Q: What does r²SCAN give for Ni9ZnSn2 (space group P4/mmm)?
A: The heat of formation is -0.11 eV atom⁻¹.

Q: What does r²SCAN give for LuBiV2O8 (space group I-4m2)?
A: The 6p-projected electron count per Bi site in the occupied bands is 1.1, the occupied Bi 6p band center relative to the valence band maximum is -4.29 eV, the 3d-projected electron count per V site in the occupied bands is 2.9, the occupied V 3d band center relative to the valence band maximum is -3.54 eV, the 2p-projected electron count per O site in the occupied bands is 4.8 and the occupied O 2p band center relative to the valence band maximum is -2.56 eV.

Q: What does r2SCAN+rVV10 give for RbK2BiCl6 (space group R3)?
A: The 6p-projected electron count per Bi site in the occupied bands is 1.8, the 3p-projected electron count per Cl site in the occupied bands is 5.6 and the occupied Cl 3p band center relative to the valence band maximum is -1.26 eV.

Task: estimate the r2SCAN+rVV10 shifted to the HSE06 gap result for Cs4AgBr3 (space group Cmmm).
Answer: computed absorption edge offset above E_g 0.12 eV, direct-transition absorption onset at α = 10 × 10⁴ cm⁻¹ 2.74 eV, direct contribution to the absorption coefficient at 589 nm 0.00 per μm and ideal solar conversion efficiency of a 0.5 micron thick PV cell without phonon-assisted absorption 7.9 %

Task: estimate the r²SCAN result for LaRhIrGa2 (space group P4/nmm).
Answer: CIE 1976 lightness 79, CIELAB a* -2, CIELAB b* 1 and chroma C* 2

Task: estimate the r²SCAN result for Ti6Sn2C (space group Fm-3m).
Answer: unscreened Drude plasma energy 1.47 eV, position of the lowest plasmon resonance 17.50 eV, solar absorptance of an opaque sample 48 %, visible light transmittance of a 10 nm film 22 % and ⟨ε_2^inter⟩ (800–2500 nm) 37

Q: What does r²SCAN give for plutonium (space group P63/mmc)?
A: The heat of formation is 0.03 eV atom⁻¹.

Q: What does r2SCAN+rVV10 give for C11H10AgF3N6O3S (space group P-1)?
A: The mean net atomic charge of Ag from Bader analysis is 0.69 e, the mean net atomic charge of C from Bader analysis is 0.50 e, the mean net atomic charge of O from Bader analysis is -1.40 e, the mean net atomic charge of N from Bader analysis is -0.80 e, the mean net atomic charge of H from Bader analysis is 0.13 e and the mean net atomic charge of S from Bader analysis is 3.51 e.

Task: estimate the r²SCAN result for TaW4 (space group I4/m).
Answer: unscreened Drude plasma energy 6.72 eV, LSPR quality factor −ε′/ε″ (λ = 633 nm) 0.08, solar absorptance of an opaque sample 38 %, visible light transmittance of a 10 nm film 20 %, spectral width of the indefinite-permittivity range 0.00 eV and ⟨ε_2^inter⟩ (800–2500 nm) 30

Q: What does r2SCAN+rVV10 shifted to the HSE06 gap give for Ba6RhAs2I3 (space group C2/m)?
A: The long-wavelength limit of the optical refractive index n_∞ is 2.64, the ε_∞ is 6.95, the optical constant n at 589 nm is 3.62, the Δn (long-wavelength limit) is 0.093, the Δn(589 nm) is 0.428 and the direct-transition absorption onset at α = 1 × 10⁴ cm⁻¹ is 2.01 eV.

Q: What does r2SCAN+rVV10 give for C14H14Cu2I2N4 (space group C2/c)?
A: The B/G is 2.56, the longitudinal wave speed c_L is 2.97 km/s, the shear wave velocity is 1.51 km/s, the average elastic wave velocity v_m is 1.69 km/s, the Θ_D is 222 K and the κ_ph,min is 0.65 W/m·K.

Task: estimate the r²SCAN result for Y2Ni4ZnSn3 (space group P-4m2).
Answer: unscreened Drude plasma energy 4.26 eV, smallest principal value of unscreened ħω_p 3.67 eV, position of the lowest plasmon resonance 14.37 eV, LSPR quality factor −ε′/ε″ (λ = 633 nm) 0.47, solar absorptance of an opaque sample 42 % and visible light transmittance of a 10 nm film 43 %

Task: estimate the r²SCAN result for SrSiH (space group R-3m).
Answer: closest Si–Si contact distance 2.45 Å and Sr–H nearest-neighbor distance 2.49 Å

Task: estimate the r2SCAN+rVV10 result for KBa4Bi3O (space group I4/mcm).
Answer: C11 52.2 GPa, C12 11.7 GPa, C13 17.0 GPa, C33 47.4 GPa, C44 19.8 GPa and C66 15.8 GPa

Task: estimate the r2SCAN+U result for FePtGaO6 (space group P-31c).
Answer: C11 338 GPa, C12 147 GPa, C13 129 GPa, C33 216 GPa, C44 83.9 GPa and C15 -14.7 GPa

Q: What does r2SCAN+rVV10 give for AgPb2Cl6 (space group P42/mnm)?
A: The Drude plasma energy ħΩ_p is 1.49 eV, the r.m.s. Fermi speed is 1.93 ×10⁵ m/s, the product of electrical resistivity ρ and carrier mean free path λ is 48.6 ×10⁻¹⁶ Ω m², the lowest Drude plasma frequency is 0.49 eV, the ħω_p (max) is 1.80 eV and the ρλ product along the best axis is 34.0 ×10⁻¹⁶ Ω m².

Task: estimate the r²SCAN result for Pd3Ga2Al8 (space group Cmmm).
Answer: average Bader volume per Pd atom 27.7 Å3, average Bader volume per Ga atom 28.9 Å3 and average Bader volume per Al atom 9.6 Å3

Task: estimate the r²SCAN result for Sc2ZrZn3 (space group P4/mmm).
Answer: Sc–Zn nearest-neighbor distance 2.87 Å and Zr–Zn nearest-neighbor distance 2.89 Å

Q: What does r²SCAN give for CaCo2P2 (space group P-3m1)?
A: The heat of formation is -0.76 eV atom⁻¹.

Q: What does r²SCAN give for HfZr2Pd4As4 (space group Pm)?
A: The Pd–As nearest-neighbor distance is 2.46 Å, the Zr–As nearest-neighbor distance is 2.65 Å and the Hf–As nearest-neighbor distance is 2.75 Å.

Q: What does r2SCAN+rVV10 give for NdTeO3Br (space group P4/nmm)?
A: The Te–O nearest-neighbor distance is 1.98 Å, the Nd–O nearest-neighbor distance is 2.31 Å, the Nd–Br nearest-neighbor distance is 3.19 Å and the Te–Br nearest-neighbor distance is 3.23 Å.

Q: What does r²SCAN give for Ti6VRu5 (space group Immm)?
A: The heat of formation is -0.71 eV atom⁻¹.

Task: estimate the r²SCAN result for Rh5Zn4Ga (space group P4/mmm).
Answer: Re(ε) at 633 nm 0.02 and imaginary part of the dielectric function at 633 nm 13

Task: estimate the r²SCAN result for Ni9Pt2Sb (space group P4/mmm).
Answer: absolute local spin moment on Pt including SOC 0.29 Bohr magnetons and total spin moment M_spin with spin–orbit coupling (SOC) 5.76 μB per formula unit